Crystal & Case & Theory & Remark & Result \\
\hline
H₃PO₄-assisted hydrolysis of the Si–N bond in the silicon nitride cluster model SiF₃-NHSiH₃ in aqueous solution & associative attack at 1 molar etchant, with 3 more water molecules included explicitly & LC-ωPBE-D3(BJ)/SMD//B3LYP-D4 & this method missed its lab check; the change with temperature is unreliable; ωB97M-V's Si-N barriers are far below those from measured etch rates & base-10 logarithm of the per-bond Eyring rate in s⁻¹ at 80 °C and an etchant concentration of 1 mol L⁻¹ 6.4; base-10 logarithm of the per-bond Eyring rate in s⁻¹ at 160 °C and an etchant concentration of 1 mol L⁻¹ 5.8 \\
H₃PO₄-assisted hydrolysis of the Si–N bond in the silicon nitride cluster model Si(NH₂)₃-NH₂ in aqueous solution & associative attack at 1 molar etchant, with 3 more water molecules included explicitly & LC-ωPBE-D3(BJ)/SMD//B3LYP-D4 & this method missed its lab check; the change with temperature is unreliable; ωB97M-V's Si-N barriers are far below those from measured etch rates & base-10 logarithm of the per-bond Eyring rate in s⁻¹ at 80 °C and an etchant concentration of 1 mol L⁻¹ 7.2; base-10 logarithm of the per-bond Eyring rate in s⁻¹ at 160 °C and an etchant concentration of 1 mol L⁻¹ 8.0 \\
aqueous cleavage of the Si-O bond of Si(C2H5)(OH)2-OSiH3 (a cluster model of a low-k film or a silane's monolayer) by HF with H3O⁺ & 3 additional explicit water molecules, 1 M preassociated etchant, associative pathway & PBE0-D3(BJ)/SMD//B3LYP-D4 & this method missed its lab check; the change with temperature is unreliable & log10(k_Eyring/s⁻¹) per bond at 80 °C with 1 mol/L pre-associated etchant 1.4 \\
the aqueous cleavage of the Zr-O bond of Zr(OH)3-OZr(OH)3 (a cluster model of ZrO2) by HO2⁻ (keeping its O-O bond) & 3 further explicit waters, etchant at 1 mol/L, a path on which the metal first binds the new group & r²SCAN-D4/SMD//B3LYP-D4 & this method missed its lab check; the change with temperature is unreliable; the metal has fewer neighbors than in many solids, so may react far more easily than its film; the metal may hold too few waters; ωB97M-V's barriers on metals are below measured ones; forms with a further bridge, which can be much lower, were left out & base-10 logarithm of the per-bond Eyring rate in s⁻¹ at 80 °C and an etchant concentration of 1 mol L⁻¹ 6.0 \\